Calculations on an O atom (bonded to 1 In, 1 Ga and 2 Zn at 1.87 to 2.16 Å) in amorphous mixed oxide of indium, gallium and zinc in the atomic proportions 3:2:1 (quenched structure 4, no defects) with LAK on r2SCAN geometries (remark: such values missed their lab check; a learned potential made the glass) yield a C_Q(¹⁷O) of 2.37 MHz.
With LAK on r2SCAN geometries, we obtain for an O atom (bonded to 4 In; 2.85 Å from the defect) at an O vacancy (charge 0; the missing O was bonded to 4 In; nearest metals In at 1.5 Å, In at 2.2 Å, In at 2.2 Å, In at 2.5 Å and In at 3.7 Å) in amorphous ternary oxide containing indium and gallium in a mole ratio of 3 to 1 (remark: such values missed their lab check; a learned potential made the glass) a C_Q(¹⁷O) of -1.84 MHz.
Calculations on an O atom (bonded to 2 In and 2 Zn; 3.70 Å from the defect) at an O vacancy holding one H (charge -1; as H on metal; the missing O was bonded to 1 In and 3 Zn; nearest metals Zn at 1.9 Å, Zn at 2.1 Å, Zn at 2.1 Å, In at 2.2 Å and Zn at 3.1 Å) in amorphous In-Zn oxide (In:Zn = 1:3) with DFT-r2SCAN (remark: such values missed their lab check; a learned potential made the glass; it may ionize in a larger cell; metals trap two of the electrons, and in HSE06 such forms are almost never as stable as charge +1) yield a C_Q(¹⁷O) of 2.80 MHz and a η_Q of 0.42.
With LAK on r2SCAN geometries, we obtain for an O atom (bonded to 2 In and 1 Ga; to 2 In and 2 Ga without the defect; 1.67 Å from the defect) at interstitial H (charge -1; as a hydroxyl; nearest metals Ga at 2.4 Å, In at 2.5 Å, In at 2.6 Å, In at 2.6 Å and In at 2.9 Å) in amorphous In-Ga oxide (In:Ga = 2:1) (remark: such values missed their lab check; a learned potential made the glass; it may ionize in a larger cell; metals trap two of the electrons, and in HSE06 such forms are almost never as stable as charge +1) a C_Q(¹⁷O) of 2.90 MHz.
With r2SCAN with semicore states, we obtain for an O atom (bonded to 1 In, 1 Ga and 1 Zn at 1.82 to 2.16 Å) in amorphous mixed oxide of indium, gallium and zinc in the atomic proportions 3:1:1 (quenched structure 5, no defects) (remark: such values missed their lab check; a learned potential made the glass; the sign means little, as η is near 1) a C_Q(¹⁷O) of 5.43 MHz.
With LAK on r2SCAN geometries, we obtain for an O atom (bonded to 2 In and 2 Ga at 1.90 to 2.46 Å) in amorphous In-Ga-Zn oxide (In:Ga:Zn = 1:4:1) (defect-free, quenched sample 5) (remark: such values missed their lab check; a learned potential made the glass) a C_Q(¹⁷O) of 2.01 MHz.
With LAK on r2SCAN geometries, we obtain for an O atom (bonded to 2 Ga and 1 Zn; 3.75 Å from the defect) at an O vacancy holding one H (charge -1; as H on metal; the missing O was bonded to 2 Ga and 1 Zn; nearest metals Ga at 1.4 Å, Ga at 2.0 Å, Zn at 2.0 Å, Ga at 3.3 Å and Ga at 3.5 Å) in amorphous ternary oxide containing gallium and zinc in a mole ratio of 1 to 1 (remark: such values missed their lab check; a learned potential made the glass; metals trap two of the electrons; includes a lasting rearrangement of the glass) a C_Q(¹⁷O) of 5.04 MHz.
With HSE06 on r2SCAN geometries, we obtain for an O atom (bonded to 1 In, 1 Ga and 2 Zn; 2.81 Å from the defect) at an O vacancy holding one H (charge +1; as H on metal; the missing O was bonded to 2 Ga and 1 Zn; nearest metals Ga at 1.8 Å, Ga at 1.9 Å, Zn at 2.2 Å, Ga at 2.9 Å and Zn at 3.4 Å) in amorphous In-Ga-Zn oxide (In:Ga:Zn = 1:3:2) (remark: such values missed their lab check; a learned potential made the glass) a C_Q(¹⁷O) of 3.62 MHz.
With r2SCAN with semicore states, we obtain for an O atom (bonded to 4 In at 2.13 to 2.35 Å) in amorphous In-Ga-Zn oxide (In:Ga:Zn = 4:1:1) (defect-free, quenched sample 5) (remark: such values missed their lab check; a learned potential made the glass; the sign means little, as η is near 1) a C_Q(¹⁷O) of 2.66 MHz.
With HSE06 on r2SCAN geometries, we obtain for an O atom (bonded to 3 Ga; 3.63 Å from the defect) at interstitial H (charge +1; as a hydroxyl; nearest metals Ga at 2.4 Å, Ga at 2.5 Å, Ga at 2.7 Å, Ga at 3.0 Å and Ga at 3.5 Å) in Ga2O3 (amorphous) (remark: such values missed their lab check; a learned potential made the glass; includes a lasting rearrangement of the glass) a C_Q(¹⁷O) of 5.52 MHz.
Calculations on an O atom (of a hydroxyl; neighbours Zn at 2.25 Å (which has 4 O), In at 2.25 Å (4 O), In at 2.40 Å (6 O); H at 0.973 Å; 0.97 Å from the defect) at interstitial H (charge -1; as a hydroxyl; nearest metals Zn at 2.5 Å, Zn at 2.7 Å, In at 2.8 Å, In at 2.8 Å and In at 2.9 Å) in amorphous ternary oxide containing indium and zinc in a mole ratio of 5 to 1 with LAK on r2SCAN geometries (remark: such values missed their lab check; a learned potential made the glass; it may ionize in a larger cell; metals trap two of the electrons, and in HSE06 such forms are almost never as stable as charge +1) yield a C_Q(¹⁷O) of -6.77 MHz and a η_Q of 0.10.
With DFT-r2SCAN, we obtain for an O atom (bonded to 1 Ga and 2 Zn; 2.89 Å from the defect) at an O vacancy (charge 0; the missing O was bonded to 2 In and 1 Zn; nearest metals In at 1.8 Å, Zn at 2.0 Å, In at 2.1 Å, In at 3.5 Å and Ga at 3.5 Å) in amorphous mixed oxide of indium, gallium and zinc in the atomic proportions 4:2:3 (remark: such values missed their lab check; a learned potential made the glass; the sign means little, as η is near 1) a C_Q(¹⁷O) of 3.89 MHz and a η_Q of 0.91.
With r2SCAN with semicore states, we obtain for an O atom (bonded to 1 Ga and 2 Zn at 1.80 to 1.96 Å) in amorphous mixed oxide of indium, gallium and zinc in the atomic proportions 5:1:6 (quenched structure 7, no defects) (remark: such values missed their lab check; a learned potential made the glass) a C_Q(¹⁷O) of 2.57 MHz.
Calculations on an O atom (neighbours In at 2.11 Å (which has 6 O), In at 2.13 Å (6 O), In at 2.20 Å (5 O), In at 2.35 Å (6 O); 2.3 Å from the defect) at an O vacancy (charge +2; the missing O was bonded to 4 In; nearest metals In at 2.1 Å, In at 2.3 Å, In at 2.6 Å, In at 2.7 Å and In at 3.3 Å) in In2O3 (amorphous) with LAK on r2SCAN geometries (remark: such values missed their lab check; a learned potential made the glass) yield a C_Q(¹⁷O) of 0.52 MHz and a η_Q of 0.79.
With HSE06 on r2SCAN geometries, we obtain for an O atom (bonded to 1 In and 2 Ga; 2.10 Å from the defect) at interstitial H (charge +1; as a hydroxyl; nearest metals Zn at 2.3 Å, Ga at 2.6 Å, In at 2.6 Å, In at 2.7 Å and Ga at 2.9 Å) in amorphous In-Ga-Zn oxide (In:Ga:Zn = 2:3:1) (remark: such values missed their lab check; a learned potential made the glass) a C_Q(¹⁷O) of 5.77 MHz.
Calculations on an O atom (bonded to 2 In and 2 Zn; 3.31 Å from the defect) at an O vacancy holding one H (charge +1; as H on metal; the missing O was bonded to 1 In and 2 Zn; nearest metals Zn at 1.8 Å, In at 2.1 Å, Zn at 2.4 Å, Zn at 3.4 Å and Zn at 3.5 Å) in amorphous ternary oxide containing indium and zinc in a mole ratio of 1 to 1 with DFT-r2SCAN (remark: such values missed their lab check; a learned potential made the glass; the structure isn't a minimum in HSE06) yield a C_Q(¹⁷O) of 1.79 MHz and a η_Q of 0.49.
With r2SCAN with semicore states, we obtain for an O atom (bonded to 4 In at 2.12 to 2.28 Å) in amorphous mixed oxide of indium, gallium and zinc in the atomic proportions 5:1:3 (quenched structure 6, no defects) (remark: such values missed their lab check; a learned potential made the glass) a C_Q(¹⁷O) of 1.99 MHz.
Calculations on an O atom (bonded to 1 Ga and 3 Zn at 1.87 to 2.06 Å) in amorphous mixed oxide of indium, gallium and zinc in the atomic proportions 1:3:6 (quenched structure 7, no defects) with LAK on r2SCAN geometries (remark: such values missed their lab check; a learned potential made the glass) yield a C_Q(¹⁷O) of -2.27 MHz.
With r2SCAN with semicore states, we obtain for an O atom (bonded to 3 Ga at 1.83 to 1.95 Å) in amorphous ternary oxide containing gallium and zinc in a mole ratio of 2 to 1 (quenched structure 6, no defects) (remark: such values missed their lab check; a learned potential made the glass) a C_Q(¹⁷O) of 5.85 MHz.
Calculations on an O atom (bonded to 2 In and 2 Zn; 2.63 Å from the defect) at an O vacancy with one H 2.3 Å away (charge -1; as H on metal; the missing O was bonded to 2 In and 1 Zn; the metals nearest to the vacant site are In at 1.6 Å, In at 1.8 Å, Zn at 2.3 Å, Zn at 2.8 Å and Zn at 3.3 Å) in amorphous mixed oxide of indium, gallium and zinc in the atomic proportions 2:1:2 with HSE06 on r2SCAN geometries (remark: such values missed their lab check; a learned potential made the glass; metals trap two of the electrons, and in HSE06 such forms are almost never as stable as charge +1) yield a C_Q(¹⁷O) of 1.55 MHz.
With HSE06 on r2SCAN geometries, we obtain for an O atom (bonded to 1 In and 2 Ga; 3.99 Å from the defect) at interstitial H (charge -1; as a hydroxyl; nearest metals Ga at 2.5 Å, In at 2.7 Å, Ga at 3.1 Å, In at 3.2 Å and Ga at 3.2 Å) in amorphous ternary oxide containing indium and gallium in a mole ratio of 1 to 2 (remark: such values missed their lab check; a learned potential made the glass; the structure isn't a minimum in HSE06; metals trap two of the electrons, and in HSE06 such forms are almost never as stable as charge +1; includes a lasting rearrangement of the glass) a C_Q(¹⁷O) of 6.06 MHz.
Calculations on an O atom (bonded to 3 Ga; 1.82 Å from the defect) at an O vacancy holding one H (charge +1; as H on metal; the missing O was bonded to 3 Ga; nearest metals Ga at 1.8 Å, Ga at 2.0 Å, Ga at 2.1 Å, Ga at 3.1 Å and Ga at 3.6 Å) in amorphous ternary oxide containing indium and gallium in a mole ratio of 1 to 5 with LAK on r2SCAN geometries (remark: such values missed their lab check; a learned potential made the glass) yield a C_Q(¹⁷O) of 5.51 MHz.
Calculations on an O atom (bonded to 3 Ga; 3.63 Å from the defect) at interstitial H (charge +1; as a hydroxyl; nearest metals Ga at 2.5 Å, Ga at 2.6 Å, Ga at 3.1 Å, Ga at 3.4 Å and Ga at 3.5 Å) in amorphous ternary oxide containing gallium and zinc in a mole ratio of 5 to 1 with LAK on r2SCAN geometries (remark: such values missed their lab check; a learned potential made the glass) yield a C_Q(¹⁷O) of 5.64 MHz.
With r2SCAN with semicore states, we obtain for an O atom (bonded to 2 In, 1 Ga and 1 Zn at 1.89 to 2.31 Å) in amorphous In-Ga-Zn oxide (In:Ga:Zn = 2:1:3) (defect-free, quenched sample 4) (remark: such values missed their lab check; a learned potential made the glass) a C_Q(¹⁷O) of 2.20 MHz.